At the HSE06 level, Ni3LaSi in #99 shows an average DOS within approximately ±0.2 eV of the Fermi level of 0.536 states/eV per atom.